DFT results

Ga$_{2}$PAs (Pmn2$_{1}$, no. 31), (100) surface, slab thickness = 7.9 Å | revPBE+D3 | IP: 5.01 eV
SnSi3Ge2N8 (Pm) | PET-OMat-S+D3(BJ) (machine-learned potential) | enthalpy of formation: -0.60 eV/atom
tetragonal HfO$_{2}$, (101) surface, slab thickness = 11.9 Å | GGA-PBEsol (remark: doubtful: it includes the strain energy of another functional's geometry) | specific surface energy: 1.35 J/m²
Si$_{6}$Sn$_{3}$GeC$_{2}$ (P3, no. 143) | GGA-PBEsol | enthalpy of formation: 0.19 eV/atom
CdZnSeTe (P3m1), (11-20) surface, 8.7 Å film | PET-OMat-S (machine-learned potential) | specific surface energy: 0.20 J/m²
Zn$_{5}$S$_{4}$Se (R3m, no. 160), (11$\bar{2}$0) surface, slab thickness = 7.7 Å | optB88-vdW | E$_{vac}$ − E$_{CBM}$: 3.82 eV
Ru-Co-Al compound RuCoAl$_{2}$ (P4/mmm, no. 123), neutral Co vacancy, 32-atom supercell, referenced to the pure elements | MACE-MPA-0 (machine-learned potential) | formation enthalpy: 1.22 eV
VWMoSi6 (Fmm2), (100) surface, 6.8 Å film | r2SCAN+SOC | work function: 4.22 eV
FeNi (P-6m2) | vdW-DF-C09 | density of electronic states g(E) within roughly 0.2 eV on either side of the Fermi level: 0.878 states/eV per atom | Fermi velocity averaged over the Fermi surface: 3.347 10⁵ m/s | degree of spin polarisation around E$_{F}$: -53.56 % | largest on-site spin moment: 2.507 μB [lab value: Fe0.5Ni0.5 (alloy, Fm-3m): ordered moment 2.6 μB (for Fe, neutron diffraction and magnetometry)]
Cu3Au-type Ir$_{3}$Zr, (111) surface, slab thickness = 9.2 Å | BLYP | density of electronic states g(E) within roughly 0.2 eV on either side of the Fermi level: 1.081 states/eV per atom
GePbSi$_{2}$C$_{3}$Sn (Pm, no. 6) | PBE+D3(BJ) | density of electronic states g(E) within roughly 0.4 eV on either side of the Fermi level: 0.056 states/eV per atom
SC16 GaAs, (110) surface, slab thickness = 12.2 Å | HSE | computed band gap: 0.76 eV [lab value: GaAs (phase not stated): band gap 1.5 eV (single crystal, (110) face, n-type, tunneling gap at clean surface region, scanning tunneling spectroscopy)]